Simulation summary

- Ti₄CaSr₃O₁₂ (C2), (101) facet: r2SCAN+rVV10 surface energy per unit area 1.48 J/m2
- AlGeP (P3m1), (01-13) surface: r²SCAN (remark: may be polar) surface energy per unit area 1.13 J/m2
- Tl2Mn2O7 (Fd-3m), (331) surface: r²SCAN surface energy per unit area 1.24 J/m2
- Ti₄GeC₃ MAX phase, (0001) facet: r²SCAN surface energy per unit area 2.61 J/m2
- Ti3Mo3B4 (Amm2), (102) surface: r²SCAN surface energy per unit area 3.23 J/m2
- SnMgAsP (I2₁2₁2₁), (012) facet: r²SCAN surface energy per unit area 0.75 J/m2
- Ge₂TeS₂ (Cc), (010) facet: r2SCAN+rVV10 surface energy per unit area 0.19 J/m2
- Al₂Ca₃P₄ (C2/c), (100) facet: r²SCAN surface energy per unit area 0.77 J/m2
- IrNb₃ (Pm-3n), (111) facet: r²SCAN surface energy per unit area 2.86 J/m2
- Sr₂CeO₄ (distrontium cerate) (Pbam), (110) facet: r2SCAN+rVV10 surface energy per unit area 1.20 J/m2
- ZnHgTe₂ (P-4m2), (001) facet: r2SCAN+rVV10 surface energy per unit area 0.31 J/m2
- Pb₂ZrTiO₆ (PZT 50/50) (R3), (2-1-13) facet: r²SCAN surface energy per unit area 1.00 J/m2
- Sc₅SiSe₄ (I4/m), (110) facet: r²SCAN surface energy per unit area 0.73 J/m2
- TaBiSr₂O₆ (C2/m), (110) facet: r²SCAN (remark: perhaps lowered by a distortion) surface energy per unit area 0.70 J/m2
- Al2BiAs (I-42d), (211) surface: r2SCAN+rVV10 surface energy per unit area 0.80 J/m2
- Zn₂RuSc (I4/mmm), (213) facet: r²SCAN surface energy per unit area 1.75 J/m2
- YScSe3 (Pnma), (100) surface: r²SCAN surface energy per unit area 0.73 J/m2
- Zn₃RuSc₂ (P6₃/mmc), (11-22) facet: r²SCAN surface energy per unit area 1.49 J/m2
- Mn₂₃Lu₆ (Fm-3m), (111) facet: r²SCAN surface energy per unit area 1.69 J/m2
- Sn₅Rh₃Ho₂ (Cmc2₁), (041) facet: r²SCAN surface energy per unit area 1.12 J/m2
- Fe₈TaZr₃ (R3m), (01-18) facet: r²SCAN surface energy per unit area 2.57 J/m2
- PbCu2SiS4 (P3221), (10-10) surface: r²SCAN surface energy per unit area 0.36 J/m2
- AgCu₄Zr (F-43m), (111) facet: r²SCAN surface energy per unit area 1.76 J/m2
- InHg₂AgTe₄ (I-42m), (110) facet: r²SCAN surface energy per unit area 0.22 J/m2
- InPt₂ (I4₁/amd), (118) facet: r²SCAN surface energy per unit area 1.23 J/m2
- SnGeSe₂ (Pm), (001) facet: r2SCAN+rVV10 surface energy per unit area 0.28 J/m2
- BiTlP₂Se₆ (P2₁/c), (10-3) facet: r2SCAN+rVV10 surface energy per unit area 0.32 J/m2
- SrPtSn (Pnma), (201) surface: r2SCAN+rVV10 surface energy per unit area 1.05 J/m2
- Ni₆WV (P4/mmm), (113) facet: r²SCAN surface energy per unit area 2.78 J/m2
- Ni₃As₂ (trinickel diarsenide) (Ibam), (010) facet, no spin: r²SCAN surface energy per unit area 0.65 J/m2
- Cd₂BaP₂ (P-3m1), (20-21) facet: r²SCAN surface energy per unit area 0.57 J/m2
- La6TcO12 (R-3), (0001) surface: r²SCAN surface energy per unit area 0.67 J/m2